Calculated properties

a-P₂Si₂O₉ on a GaN substrate | r2SCAN with hybrid band edges (remark: a learned potential made the glass) | VBO (barrier for holes) 1.78 eV
a-AlBO₃ on a GaN substrate | r2SCAN with hybrid band edges (remark: a learned potential made the glass) | VBO (barrier for holes) 1.74 eV